Computed values

* AlB2N3 (Cmc21), at 12 GPa: r2SCAN largest B–ligand distance in the first coordination shell 1.617 Å, relative volume variation -3.748 %
* SrRu2BGe2 (P4/mmm): HISS calculated E$_{gap}$ 0.0 eV
* ScIr$_2$Ga (Fm$\bar{3}$m), -2% biaxial strain in the (110) plane: rSCAN average DOS within approximately ±0.2 eV of the Fermi level 0.097 states/eV per atom
* GaPSSe3 (P1): PBEsol static dielectric constant ε$_0$ 11
* Sr2YAuO6 (Fm-3m): optPBE-vdW (remark: doubtful) hole effective mass m$_h$* harmonically averaged over directions 2.363 m0
* ordered In$_{0.5}$Al$_{0.5}$P (I$\bar{4}$2d): rVV10 (remark: without LO-TO splitting) ω$_{max}$(Γ) 423 cm-1
* alpha-PbO2-type GeO2 (Pbcn), +5.4% shear strain between [001] and [010]: PET-OMAD-S (machine-learned potential) frequency of the lowest Γ-point optical mode (negative values denote imaginary frequencies) 173.5 cm-1
* Mg$_3$PI$_3$ (Pm): WC formation enthalpy -1.0 eV/atom
* Hf2GaAs3 (P-4m2): HSE06 average DOS within approximately ±0.2 eV of the Fermi level 0.269 states/eV per atom
* ordered Hf$_{0.5}$Ti$_{1.5}$MoPt (I4mm): PET-OMat-S (machine-learned potential) average volume per atom 16 Å³ per atom
* epsilon-Ag$_3$Sn (Pmmn), -0.75% uniaxial strain along [010]: TM calculated E$_{gap}$ 0.0 eV; vs experimental value: unstrained Ag3Sn (Pmmn): band gap 0 eV (a metal, no gap)
* TiTa2Sb (P42/mmc): r2SCAN D$_{calc}$ 12.20 g/cm³, average nearest-neighbor distance ⟨d$_{NN}$⟩ 2.695 Å, lattice parameter along the a axis 5.282 Å, c 5.186 Å, ⟨d$_{NN}$⟩ (Ta site, 14-fold coordination) 3.049 Å